DFT results

Formula  Symmetry  Case  Theory  Average electron effective mass [mₑ]
Li2CaSiO4  I-42m  at 10 GPa  SCAN  0.53